DFT results

polar orthorhombic (Pca21) Hf0.5Zr0.5O2 with Sc on 6.25% of the cation sites and compensating vacancies on 1.56% of the O sites, (001) film at +2% biaxial strain, one quasi-random Hf15Zr15Sc2O63 cell, single domain, axis 1 the long one and 3 along the polarization as counted from fluorite
functional: DFT-r2SCAN
remark: not checked against measurements
elastic constant C44: 79 GPa
elastic constant C55: 59 GPa
elastic constant C66: 93 GPa

Pca21-phase Hf₀.₅Zr₀.₅O₂ doped with 6.25% Al and 3.12% Ce (cation-site basis) and containing 1.56% compensating O vacancies (O-site basis), no applied stress, random alloy modelled by one Zr₁₅Hf₁₄Al₂CeO₆₃ SQS, single-domain, axis convention: 1 the longest axis, 3 parallel to P on the fluorite-referenced branch
functional: DFT-r2SCAN
remark: not checked against measurements
elastic constant C44: 81 GPa
elastic constant C55: 65 GPa
elastic constant C66: 107 GPa

polar orthorhombic (Pca21) ZrO2 with Ti on 6.25% of the cation sites, (111) film at -2% biaxial strain, one quasi-random Zr30Ti2O64 cell, single domain, axis 1 the long one and 3 along the polarization as counted from fluorite
functional: r2SCAN+rVV10
remark: not checked against measurements
elastic constant C44: 88 GPa
elastic constant C55: 97 GPa
elastic constant C66: 135 GPa

polar o-phase of HfO₂ (Pca2₁), (111) thin film under -2% epitaxial strain, equal biaxial, single-domain, Cartesian 1 along the longest lattice vector, 3 along +P with fluorite as the zero of polarization
functional: DFT-PBEsol
remark: not checked against measurements
elastic constant C44: 95 GPa
elastic constant C55: 102 GPa
elastic constant C66: 144 GPa

Hf₀.₅Zr₀.₅O₂ (polar orthorhombic Pca2₁) doped with Al on 6.25% of the cation sublattice and charge-balanced by vacancies on 1.56% of O sites, no applied stress, random alloy modelled by one Hf₁₅Zr₁₅Al₂O₆₃ SQS, single-domain, axis convention: 1 the longest axis, 3 parallel to P on the fluorite-referenced branch
functional: DFT-r2SCAN
remark: not checked against measurements
elastic constant C44: 72 GPa
elastic constant C55: 56 GPa
elastic constant C66: 96 GPa

polar orthorhombic Hf₀.₅Zr₀.₅O₂ (space group Pca2_1) with 3.12% of the cations replaced by Ga and 3.12% by Ta, no applied stress, random alloy modelled by one Hf₁₅Zr₁₅GaTaO₆₄ SQS, single-domain, axis convention: 1 the longest axis, 3 parallel to P on the fluorite-referenced branch
functional: r2SCAN+rVV10
remark: not checked against measurements
elastic constant C44: 88 GPa
elastic constant C55: 89 GPa
elastic constant C66: 127 GPa

Hf₀.₅Zr₀.₅O₂ (polar orthorhombic Pca2₁) doped with Zn on 3.12% of the cation sublattice and charge-balanced by vacancies on 1.56% of O sites, biaxially strained (0%) (111) film, one Zr₁₆Hf₁₅ZnO₆₃ special quasi-random supercell, monodomain state, direction 1 the long axis and direction 3 the polar axis, with P measured from fluorite
functional: r2SCAN+rVV10
remark: not checked against measurements
elastic constant C44: 85 GPa
elastic constant C55: 83 GPa
elastic constant C66: 120 GPa

HfO₂ (polar orthorhombic Pca2₁) doped with In on 6.25% of the cation sublattice and charge-balanced by vacancies on 1.56% of O sites, biaxially strained (+2%) (111) film, one Hf₃₀In₂O₆₃ special quasi-random supercell, monodomain state, direction 1 the long axis and direction 3 the polar axis, with P measured from fluorite
functional: DFT-PBEsol
remark: not checked against measurements
elastic constant C44: 78 GPa
elastic constant C55: 63 GPa
elastic constant C66: 101 GPa

polar Pca2₁ phase of HfO₂ with 6.25 cat.% Sr and compensating vacancies on 3.12% of O sites, the Sr filling adjacent cation planes perpendicular to b in turn, cell and ions relaxed to zero stress, Hf₃₀Sr₂O₆₂ cell, single-domain state, 1 along the long axis, 3 along P measured from the fluorite phase
functional: DFT-HSE06
remark: not checked against measurements
elastic constant C44: 88 GPa
elastic constant C55: 64 GPa
elastic constant C66: 106 GPa

polar orthorhombic (Pca21) HfO2 with Ce on 18.8% of the cation sites, stress-free, one quasi-random Hf26Ce6O64 cell, single domain, axis 1 the long one and 3 along the polarization as counted from fluorite
functional: DFT (LDA)
remark: not checked against measurements
elastic constant C44: 85 GPa
elastic constant C55: 81 GPa
elastic constant C66: 115 GPa

HfO₂ (polar orthorhombic Pca2₁) doped with Gd on 6.25% of the cation sublattice and charge-balanced by vacancies on 1.56% of O sites, biaxially strained (-3%) (111) film, one Hf₃₀Gd₂O₆₃ special quasi-random supercell, monodomain state, direction 1 the long axis and direction 3 the polar axis, with P measured from fluorite
functional: DFT-PBEsol
remark: not checked against measurements
elastic constant C44: 85 GPa
elastic constant C55: 82 GPa
elastic constant C66: 123 GPa

polar orthorhombic (Pca21) Hf0.5Zr0.5O2 with Y on 12.5% of the cation sites and compensating vacancies on 3.12% of the O sites, (111) film at -2% biaxial strain, one quasi-random Hf14Zr14Y4O62 cell, single domain, axis 1 the long one and 3 along the polarization as counted from fluorite
functional: DFT (LDA)
remark: not checked against measurements
elastic constant C44: 73 GPa
elastic constant C55: 74 GPa
elastic constant C66: 103 GPa